First-principles data

Ru(CH2CHCHCH2)(PhEt) adsorbed on Ru(0001) precovered with 5.0 O per nm², 1.59 nm² cell, PhEt: ethylbenzene by rev-vdW-DF2 (remark: a pose with a barely broken bond is lower; an adsorbed state may be short-lived) => shortest ruthenium-ruthenium bond from adsorbate to surface 2.46 Å, smallest bond length between C of the adsorbate and Ru of the surface 2.17 Å, smallest bond length between H of the adsorbate and Ru of the surface 2.00 Å, maximum Ru-C bond length within the adsorbate 2.30 Å, longest C–C bond in the adsorbed species 1.52 Å